Compound & Case & Theory & Remark & Result \\
\hline
monoclinic HfO2 (P21/c) alloyed with Al and Nb at 3.12% and 3.12% of the metal sites, respectively & stress-free, Hf30AlNbO64 SQS supercell, one configuration & DFT-r2SCAN & not checked against measurements & direction-averaged optical permittivity 4.58 \\
(103)[010] symmetric tilt grain boundary in θ-CuAl2 & - & RPBE & not checked against measurements; sensitive to the k-points & grain boundary energy 0.355 J m⁻² \\
wurtzite GaN & point defect P_N, charge +1, spin 1/2, about C1 symmetry, nucleus: Ga with 3 N at 1.90 to 1.92 Å and 1 P at 2.29 Å, 2.29 Å from the atom with the most spin & PBEsol on HSE06 geometries & - & ⁶⁹Ga quadrupole coupling constant 28.7 MHz; N↑ − N↓ in the atom's Voronoi cell 0.033 electrons \\
β-SiC & point defect Li_C & DFT-r2SCAN & the spin is unsure & N_unpaired (q = +3) 0.0; N_unpaired (q = +2) 1; m_loc(Li), q = +2, PAW-sphere projection 0.01 μB \\
amorphous gallium zinc oxide with an atomic Ga:Zn ratio of 5:1 & O atom (bonded to 3 Ga; 3.38 Å from the defect) at an O vacancy (charge +2; the missing O was bonded to 2 Ga and 1 Zn; nearest metals Ga at 2.0 Å, Zn at 2.4 Å, Ga at 2.9 Å, Ga at 3.0 Å and Ga at 3.1 Å) & DFT-r2SCAN & such values missed their lab check; a learned potential made the glass; includes a lasting rearrangement of the glass & ¹⁷O quadrupolar coupling constant C_Q 5.42 MHz; electric-field-gradient (EFG) asymmetry η 0.49 \\
a shorted capacitor of wurtzite AlN (0001) between Mo(110) electrodes & 8 cation planes thick, bcc Mo strained to fit the film, abrupt single-domain model, planes counted from the interface that the polarization points away from & r2SCAN+rVV10 & not checked against measurements & local cation–anion polar displacement normal to the interface at cation plane 7 0.60 Å; local cation–anion polar displacement normal to the interface at cation plane 8 0.64 Å \\
Si-N bond scission by aqueous HCl in Si(NH2)2F-NHSiH3 (a model cluster for Si3N4) & associative mechanism, 3 additional explicit waters, preformed etchant complex at 1 mol/L & DLPNO-CCSD(T)/CBS//B3LYP-D4 plus ωB97M-V/SMD solvation & this method missed its lab check & free energy of adduct intermediate IM3 with respect to the isolated reactants at 25 °C -67.0 kJ mol⁻¹; G_rel (TS4, Si-Cl formation, 25 °C, zero at separated reactants) 10.5 kJ mol⁻¹; relative Gibbs energy of intermediate 4 (adduct, 25 °C, separated reactants taken as zero) -14.6 kJ mol⁻¹; ΔG(TS5, Si-N breaking) at 25 °C relative to separated reactants 10.1 kJ mol⁻¹; Gibbs free energy change from the separated reactants to the product complex at 25 °C -40.6 kJ mol⁻¹ \\
CH3CHCH2* → CH2CHCH2* + H* on Rh(111) already carrying 9.9 × 10¹⁴ CO/cm² & slab area 1.01 × 10⁻¹⁴ cm² per cell & harmonic transition-state theory on r2SCAN+rVV10//rev-vdW-DF2 & the same calculation in rev-vdW-DF2 missed its lab check on clean surfaces' barriers; any barrier to entering the layer is left out; the slab's lower magnetic state isn't used & log10 of the unblocked reaction probability per gas-surface encounter at 300 °C (no blocking by the layer) -1.1 \\
Co-site S at the commensurate CoAl(110)/3C-SiC(111) heterointerface, Si-terminated on the SiC side & 1 solute per 0.90 nm², 8:11 surface unit cell match, twist angle 12.4°, SiC strain 3.1% and -3.3% & RPBE & not checked against measurements; an idealized interface, with no sites tried inside the SiC; the host has moments that may be an artifact; the interface was relaxed in a higher electronic state & segregation energy at the most stable site, relative to a substitutional site in bulk CoAl (negative = favorable segregation) -2.72 eV \\
polar o-Hf0.5Zr0.5O2 with 6.25% of the cations replaced by Yb and 1.56% of the O sites left vacant as compensation & fully relaxed, one Hf15Zr15Yb2O63 SQS, uniform shift-across (SA) switching path through Pbcm, O passing through the cation planes & r2SCAN+rVV10 & - & mean anion travel with respect to the cation sublattice 0.704 Å; Z* of an anion averaged over its travel -2.02 e \\
elementary step Mo(NH)Br4* → MoBr4* + NH* on the Mo/N termination of β-Mo2N(001) & - & rev-vdW-DF2 & this method puts whole depositions too far uphill & ΔE_rxn (species adsorbed separately) -0.62 eV \\
Ti vacancy in a stack of monoclinic HfO2(010) between TiN(001) electrodes with 3.7 more O per nm² & 4.2 angstrom beneath interface no. 1 within the electrode, bonding partners 6 N, 9.4×10¹³ per square centimetre & DFT-HSE06 & one site in one model; only its sign was checked against measurements & Δφ_bn (positive if EWF rises) 0.00 eV \\
amorphous In-Ga-Zn oxide (In:Ga:Zn = 3:1:2) & Zn atom (bonded to 4 O; to 5 O without the defect; 3.85 Å from the defect) at an O vacancy holding two H (charge 0; as two H on metals; the missing O was bonded to 2 In, 1 Ga and 1 Zn; nearest metals In at 2.1 Å, In at 2.1 Å, Ga at 2.3 Å, Zn at 2.8 Å and Ga at 3.3 Å) & DFT-r2SCAN & not checked against measurements; a learned potential made the glass; includes a lasting rearrangement of the glass; with the core hole its sign may differ & initial-state Zn 1s binding energy relative to the average for zinc in the defect-free film -0.18 eV; defect-induced initial-state shift in the Zn 1s binding energy of the same atom -0.30 eV \\
O vacancy plus added H and F near the interface between amorphous Al2O3 and the amorphous In3GaZn2O8 beneath it & 0.4 Å into the a-Al2O3 from interface 1 & DFT-r2SCAN & one site in one model; a lower structure may be missing; not checked against measurements & reaction energy of passivation referenced to H2 and F2 molecules (exothermic < 0), Fermi level at amorphous In3GaZn2O8 mid-gap -4.62 eV; passivation reaction energy (negative if exothermic) from HF (Fermi level at mid-gap of amorphous In3GaZn2O8) -1.80 eV \\
the gas-phase ion-pair formation e⁻ + CF2I2 → CF2I⁺ + I⁻ + e⁻ & - & ωB97M-V//ωB97X-D3(BJ) & not checked against measurements & thermodynamic energy threshold E_thr at 0 K 7.06 eV \\
cyclo[C(CH2CH3)CH2CH2CH2CH2CH]* + * → cyclo[C(CH2CH3)CH2CH2CH2CHCH]* + H* over Ru(10-15) & - & RPBE//rev-vdW-DF2 & not checked against measurements & ΔE_rxn (species adsorbed separately) -0.57 eV \\
fragmentation of surface-bound SiICH3 into surface-bound CH3 and SiI on the silicon-terminated (10-11) face of MoSi2 in its hexagonal form & - & optB88-vdW//rev-vdW-DF2 & not checked against measurements & ΔE_rxn (species adsorbed separately) -0.04 eV \\
amorphous gallium zinc oxide with an atomic Ga:Zn ratio of 2:1 & Ga atom (neighbours O at 1.83, 1.88, 2.03 and 2.20 Å; nearest metal Ga at 2.74 Å; 1.86 Å from the defect) at an O vacancy (charge +1; the missing O was bonded to 3 Ga; nearest metals Ga at 1.6 Å, Ga at 1.9 Å, Ga at 2.1 Å, Zn at 3.2 Å and Ga at 3.2 Å) & LAK on r2SCAN geometries & not checked against measurements; a learned potential made the glass; the isotropic part lacks core polarization; this form is never the stable one in HSE06 & a_iso for ⁶⁹Ga 1405 MHz; ⁶⁹Ga hyperfine tensor principal component with the smallest absolute value 1356 MHz; intermediate-magnitude ⁶⁹Ga A-tensor principal component 1361 MHz; largest-magnitude ⁶⁹Ga A-tensor principal component 1498 MHz \\
gas-phase ion-pair formation e⁻ + InMe(NH3) → In(NH3)⁺ + CH3⁻ + e⁻ & - & B2GP-PLYP-D3(BJ)//ωB97X-D3(BJ) & not checked against measurements & thermodynamic energy threshold E_thr at 0 K 7.14 eV \\
gas-phase reaction e + SiO(OH) → Si(OH) + O⁺ + 2e & - & ωB97M-V//ωB97X-D3(BJ) & not checked against measurements & thermodynamic energy threshold E_thr at 0 K 19.42 eV \\
F_O in amorphous In-Ga-Zn-O (In:Ga:Zn = 4:2:3) & oxygen position formerly bound to one zinc (1.94 Å) and three indium atoms (2.12, 2.24, 2.28 Å) & DFT-r2SCAN & a learned potential made the glass; not checked against measurements; one site in one model & reaction energy for filling the oxygen vacancy with ½F2 (charge state 0 → +1, Fermi level at the CBM, negative if favorable) -4.95 eV; reaction energy for filling the oxygen vacancy with ½F2 (charge state +2 → +1, Fermi level at the CBM, negative if favorable) -4.49 eV \\
B4 Al0.75Sc0.25N with 8.33% P occupancy of the anion site & cell relaxed to zero stress, single Al36Sc12P4N44 SQS, all units switched together via the layered hexagonal phase & r2SCAN+rVV10 & not checked against measurements & ferroelectric switching barrier 217.1 meV per formula unit; energy offset of the reversed-polarization state from the starting state, without dopant migration 35.1 meV per formula unit; spontaneous polarization P_s (half the switched charge along c) 105.2 μC/cm² \\
the gas-phase oxidative addition Ru(C6H6) + CH3OH → RuH(C6H6)(CH3O) & - & transition-state theory with Eckart tunneling on ωB97M-V//ωB97X-D3(BJ) (ωB97X-V for some structures) & this method missed its lab check on rates; needs a change of spin, so may be far slower; may be far slower at low pressure & log10 of the HPL rate coefficient (cm³ molecule⁻¹ s⁻¹) on the singlet PES at 100 °C -15.7; log10 of the HPL rate coefficient (cm³ molecule⁻¹ s⁻¹) on the singlet PES at 200 °C -15.5; log10 of the HPL rate coefficient (cm³ molecule⁻¹ s⁻¹) on the singlet PES at 300 °C -15.4; log10 of the HPL rate coefficient (cm³ molecule⁻¹ s⁻¹) on the singlet PES at 400 °C -15.2 \\
Si–O bond scission in Si(OSiH3)2(CH3)–OSiH3 (low-k SiCOH cluster model) by H3PO4 together with H3O⁺ in water & with 3 extra waters treated explicitly, 1 mol L⁻¹ preassembled etchant, direct pathway involving no adduct & r2SCAN-D4/SMD//B3LYP-D4 & this method missed its lab check & free energy of the pre-reaction complex with respect to the isolated reactants at 25 °C 24.3 kJ mol⁻¹; activation free energy with respect to the isolated reactants at 25 °C (Si–O scission with new Si–O bond formation and 2 H transfers) 71.2 kJ mol⁻¹; Gibbs free energy change from the separated reactants to the product complex at 25 °C 27.1 kJ mol⁻¹ \\
polar orthorhombic (Pca21) ZrO2 with Al on 3.12% of the cation sites, Gd on 3.12% of the cation sites and compensating vacancies on 1.56% of the O sites & stress-free, one quasi-random Zr30AlGdO63 cell, uniform polarization reversal with the polar and spacer layers swapping roles & DFT-r2SCAN & the same calculation in r2SCAN+rVV10 missed its lab check; real films switch at far lower fields & homogeneous-switching coercive field from the path's steepest slope, forward 6.9 MV/cm; homogeneous-switching coercive field from the path's steepest slope, backward 4.4 MV/cm \\
α-Ti & migration of the O interstitial, path: the lowest for long-range travel & RPBE & the same calculation in PBEsol missed its lab check & lowest eigenvalue of the saddle-point elastic dipole tensor relative to the orientation-averaged ground state (positive for lattice expansion) 2.7 eV; ΔP_2 (ΔP_1 ≤ ΔP_2 ≤ ΔP_3), principal values of the saddle-point elastic dipole minus the orientation-averaged ground-state dipole, positive = expansive 4.2 eV; max. principal value of the migration dipole tensor, transition state minus orientational average of the ground state (> 0 for expansion) 4.9 eV \\
dissociative electron capture by gaseous SnCl(NH2)3 to form the SnCl(NH2)2⁻ anion and neutral NH2 & - & PBE0-D3(BJ)//ωB97X-D3(BJ) & not checked against measurements & thermodynamic energy threshold E_thr at 0 K 0.31 eV \\
splitting of CH3CH(CH3)NCH* into CH3CH(CH3)N* + CH* on the mixed aluminum/nickel-terminated NiAl(110) surface & - & rev-vdW-DF2 & this method missed its lab check & activation energy from the adsorbed reactant 1.04 eV \\
interstitial F in amorphous Ga-Zn-O with an Ga/Zn atomic ratio of 1/5 & at a site where it rests at charge -1 as a fluoride ion, with F bonded to Zn at 2.09 Å, Zn at 2.20 Å, Zn at 2.31 Å, Zn at 2.42 Å, Fermi level at the conduction band minimum, against ½F2 & DFT-r2SCAN & a learned potential made the glass; not checked against measurements; one site in one model & defect formation energy, q = -1 -3.60 eV \\
OH-terminated α-cristobalite SiO2(101) bearing 4.9 single Si–OH groups per square nanometer & surface O atom (bonded to H, and to Si of the adsorbate; accepting an H bond from O, donating an H bond to O; 0.8 Å above the adsorbate-free surface's top heavy atom) beside reacted SiCl2 (turned into Cl2HOSi (with OH from the slab, on Si)), θ = 0.61 nm⁻² & HSE06 ΔSCF on r2SCAN+rVV10 geometries & its lab check passed, but had no case like this; other products may be lower & O 1s core-level binding energy (CLBE, from the surface's pre-adsorption vacuum level, aligned to one measured peak) 538.22 eV; O 1s core-level shift with respect to the substrate line 0.27 eV \\
monoclinic HfO2(-111) hydroxylated to 2.3 bridged and 2.3 terminal OH groups/nm² & Hf atom (bonded to O and 11 C, and to O of the surface) of intact adsorbed Hf(MeCp)2Me(OMe), θ = 0.76 nm⁻² & r2SCAN ΔSCF on r2SCAN+rVV10 geometries & not checked against measurements; less sure for a transition metal in a compound & core-level Hf 4f7/2 binding-energy shift (relative to Hf bonded to O and 11 C in gaseous Hf(MeCp)2Me(OMe)) 0.23 eV; initial-state part of the Hf 4f7/2 shift (relative to Hf bonded to O and 11 C in gaseous Hf(MeCp)2Me(OMe)) 1.24 eV; final-state (screening) part of the Hf 4f7/2 shift (relative to Hf bonded to O and 11 C in gaseous Hf(MeCp)2Me(OMe)) -1.01 eV \\
formation of [Cr(CH3N5)(OH)(H2O)4]²⁺ from [Cr(H2O)6]³⁺ and CH2N5⁻ in aqueous solution with release of H2O & ligand, in any protonation state: 5-aminotetrazolate & LC-ωPBE-D3(BJ)/SMD//B3LYP-D4 with no outer waters & the same calculation in ωB97M-V/SMD missed its lab check; the method's mean absolute error on like measurements is 8.8 log units & log10 K_assoc at T = 25 °C 18.2 \\